First-principles data

[HSE06] Pd4Cu3Ga2 (space group P-3m1), (10-10) surface, 7.2 Å film: density of electronic states g(E) within roughly 0.2 eV on either side of the Fermi level = 0.256 states/eV per atom
[HSE12s] BaCa (space group P4/nmm), (100) surface, 11.7 Å film: density of electronic states g(E) within roughly 0.2 eV on either side of the Fermi level = 1.127 states/eV per atom
[r2SCAN+SOC] Pd3Te2 (space group Cmcm): density of electronic states g(E) within roughly 0.2 eV on either side of the Fermi level = 0.585 states/eV per atom
[r²SCAN] In2Ni2Sr, thin film exposing the (001) face, with a thickness of about 10 Å, orientation given in the ordered crystal's own axes: density of electronic states g(E) within roughly 0.2 eV on either side of the Fermi level = 0.692 states/eV per atom
[optPBE-vdW] ordered Cd0.8Hg0.2O (space group C2/m), (100) slab, thickness t = 19.3 Å: density of electronic states g(E) within roughly 0.2 eV on either side of the Fermi level = 0.087 states/eV per atom
[SOGGA] GaCuY2, thin film exposing the (110) face, ~7 Å thick, outermost Ga replaced by Al: density of electronic states g(E) within roughly 0.2 eV on either side of the Fermi level = 0.735 states/eV per atom
[HSE06] Nb8Ge (space group Fmmm), (110) slab, thickness t = 8.3 Å: density of electronic states g(E) within roughly 0.2 eV on either side of the Fermi level = 0.675 states/eV per atom
[r2SCAN+rVV10] AlCuNi2 (space group I4/mmm), (100) slab, thickness t = 7.4 Å: density of electronic states g(E) within roughly 0.2 eV on either side of the Fermi level = 0.507 states/eV per atom